r2SCAN predicts that Pd₂AuGa₂ (P4/mbm) has an absorption of a small sphere in water (400 to 700 nm) of 18 μm²/μm³ and an absorption of a small sphere in water (700 to 1350 nm) of 6.7 μm²/μm³. r2SCAN+rVV10 predicts that AgIn₃Sn₂Se₈ (R3m) has an absorption of a small sphere in water (400 to 700 nm) of 6.6 μm²/μm³ and an absorption of a small sphere in water (700 to 1350 nm) of 3.4 μm²/μm³. r2SCAN gives NdAg₂In (Fm-3m) an absorption of a small sphere in water (400 to 700 nm) of 17 μm²/μm³ and an absorption of a small sphere in water (700 to 1350 nm) of 6.4 μm²/μm³. r2SCAN predicts that IrZn2 (Pnma) has an absorption of a small sphere in water (400 to 700 nm) of 15 μm²/μm³ and an absorption of a small sphere in water (700 to 1350 nm) of 6.8 μm²/μm³. r2SCAN gives CaY₂Ni₄Al₂ (C2/m) an absorption of a small sphere in water (400 to 700 nm) of 20 μm²/μm³ and an absorption of a small sphere in water (700 to 1350 nm) of 5.8 μm²/μm³. r2SCAN gives Ba₃Cu₉Zn₂ (Immm) an absorption of a small sphere in water (400 to 700 nm) of 26 μm²/μm³ and an absorption of a small sphere in water (700 to 1350 nm) of 5.0 μm²/μm³. r2SCAN predicts that YPd₈In₂ (C2/m) has an absorption of a small sphere in water (400 to 700 nm) of 19 μm²/μm³ and an absorption of a small sphere in water (700 to 1350 nm) of 5.5 μm²/μm³. r2SCAN gives TiW₂Cr (F-43m) an absorption of a small sphere in water (400 to 700 nm) of 11 μm²/μm³ and an absorption of a small sphere in water (700 to 1350 nm) of 4.5 μm²/μm³. r2SCAN gives TbCoSi₃ (I4mm) an absorption of a small sphere in water (400 to 700 nm) of 12 μm²/μm³ and an absorption of a small sphere in water (700 to 1350 nm) of 4.0 μm²/μm³. r2SCAN predicts that SrLa₂Pt₉ (R-3m) has an absorption of a small sphere in water (400 to 700 nm) of 15 μm²/μm³ and an absorption of a small sphere in water (700 to 1350 nm) of 4.6 μm²/μm³. r2SCAN predicts that Ag6SnBi (P-6m2) has an absorption of a small sphere in water (400 to 700 nm) of 18 μm²/μm³ and an absorption of a small sphere in water (700 to 1350 nm) of 2.9 μm²/μm³. r2SCAN predicts that Pd₂Ag₅Au₅ (C2/m) has an absorption of a small sphere in water (400 to 700 nm) of 27 μm²/μm³ and an absorption of a small sphere in water (700 to 1350 nm) of 3.6 μm²/μm³.